Computed values

formula  space group  theory  ρ [g/cm³]  energy relative to competing phases [meV per atom]  cohesive energy per atom [eV per atom]  DOS(E_F) [per eV per atom]
TiSn2As4  P21/m  r2SCAN+rVV10  6.61  102  3.71  0.33